Calculated properties

According to GGA-PBEsol, tetragonal La$_3$SnN$_2$ in I4/mmm (at 2 GPa) has a mean atomic volume of 23.2 A^3/atom.

According to PET-OMAD-S (machine-learned potential), tetragonal In$_4$P$_3$Bi in I$\bar{4}$2m has a G$_{VRH}$ of 25.05 GPa, an isotropic Young's modulus in the Voigt–Reuss–Hill (VRH) scheme of 64.93 GPa, an elastic constant C$_{11}$ of 74.41 GPa, an elastic constant C$_{12}$ of 42.67 GPa, an elastic constant C$_{13}$ of 42.11 GPa and an elastic constant C$_{33}$ of 74.59 GPa.

According to HSE06+D3, orthorhombic ScInTe$_3$ in Cmc2$_1$ (-4.5% uniaxial strain along [100], other dimensions held) has a mean nearest-neighbor separation of 2.782 angstrom, a shortest Te nearest-neighbour distance of 2.722 angstrom and a distance from Te to its farthest first-shell neighbor of 2.967 angstrom.

At the HISS level, orthorhombic C$_2$H$_6$S$_2$ in P2$_1$2$_1$2$_1$ shows a calculated electronic band gap of 5.93 eV.

At the r²SCAN level, full-Heusler DyPd2Pb shows a calculated electronic band gap of 0.00 eV.

At the r²SCAN+rVV10 level, monoclinic HfSnS$_2$Se$_2$ in C2/m shows a cell length a of 13.88 angstrom, a unit-cell edge length b of 3.709 angstrom, a cell parameter along the c axis of 6.464 angstrom, a mass density of 5.826 g/cm^3, a mean nearest-neighbor separation of 2.606 angstrom and a conventional-cell β of 117.2 deg.

At the GGA-PBEsol level, Cu2CoSiSe4 in Pmn21 (remark: not the ground state) shows a magnetic moment of 0.35 Bohr magnetons per atom.

According to r²SCAN, trigonal AuScSe$_2$ in P3m1 (on the lattice of AgScSe2) has a m$_h$* (harmonic average over directions) of 0.314 m₀.

According to HSE, trigonal WHfSi$_3$C$_5$ in P3m1 has a density of electronic states g(E) within roughly 0.2 eV on either side of the Fermi level of 0.240 states/eV per atom.

According to PET-OMat-S (machine-learned potential), AlB2 in P6/mmm (-1% uniaxial strain along [1-100]) has a mean atomic volume of 8.5 A^3/atom.

According to HSE06+D3, hexagonal ordered GaSe$_{0.75}$S$_{0.25}$ in P6$_3$mc (at 3 GPa) has a calculated electronic band gap of 1.66 eV.

At the rVV10 level, Al3InP4S12Se4 in P1 (remark: doubtful: it includes the strain energy of another functional's geometry) shows a formation energy from the elements of -0.55 eV per atom.